NiAu4Cu5 in #123, (110)-oriented surface, film thickness 4.1 Å by HSE06 => near-Fermi-level density of states (DOS, window half-width ≈ 0.2 eV) 0.304 states/eV per atom
Ir6NiGa5, (001) film, about 13 Å thick ({110} on the underlying cubic axes), with In for the outermost Ga by LDA => near-Fermi-level density of states (DOS, window half-width ≈ 0.2 eV) 0.646 states/eV per atom, maximum local spin moment 0.000 μ_B
Bi2PoSe2 in #160, 2D sheet, 2-layer by vdW-DF-C09 (remark: doubtful) => conduction band minimum below the vacuum level 5.76 eV
Li2O in Fm-3m by r2SCAN => formation energy per atom -1.98 eV/atom; vs expt.: formation enthalpy -599.1 kJ/mol (anti-CaF2 type)